DFT results

According to LAK, an ultrathin sheet of In1 Sb1 Se1 Te2 (remark: doubtful) has an IP of 5.58 eV.